First-principles data

orthorhombic SrZn2Ti2O7 (Imm2), at 300 K / r²SCAN / frequency at 50% cumulative lattice thermal conductivity for 100 nm grains 78 1/cm / frequency at 90% cumulative lattice thermal conductivity for 100 nm grains 297 1/cm